low-cristobalite SiO2 (101) facet terminated by single silanols at 4.9/nm², surface O atom (bonded to H and Si, and to Ru of the adsorbate; 0.3 Å below the adsorbate-free surface's top heavy atom) beside the adsorbed product of the step Ru(chd)(CO)3 → Ru(chd)(CO)2* + CO (chd = 1,3-cyclohexadiene), coverage 0.61 per nm² by r²SCAN ΔSCF on r²SCAN+rVV10 geometries (remark: its lab check passed, but had no case like this; the product may have lower forms) → O 1s BE (vs. E_vac of the adsorbate-free surface, one-point calibration to experiment) 538.81 eV, O 1s binding energy shift relative to the substrate peak 0.84 eV, initial-state contribution to the O 1s core-level shift relative to the substrate peak 0.88 eV, final-state (screening) contribution to the O 1s binding energy shift from the substrate line -0.04 eV
hydroxylated (0001) surface of α-Al2O3 with a bridging OH density of 15.3 nm⁻², surface O atom (bonded to H and 2 Al, and to Al of the adsorbate; donating 2 H bonds to O; 0.1 Å above the adsorbate-free surface's top heavy atom) beside the adsorbed product of the step O-AlMe2* + O3 → O-AlMe(CH2-OOOH)* (earlier: AlMe3 monomer binds at O-H and loses Me as CH4), coverage 0.73 per nm² by r²SCAN ΔSCF on r²SCAN+rVV10 geometries (remark: its lab check passed, but had no case like this; the product may have lower forms) → O 1s BE (vs. E_vac of the adsorbate-free surface, one-point calibration to experiment) 535.94 eV, O 1s binding energy shift relative to the substrate peak 1.70 eV, initial-state contribution to the O 1s core-level shift relative to the substrate peak 1.21 eV, final-state (screening) contribution to the O 1s binding energy shift from the substrate line 0.49 eV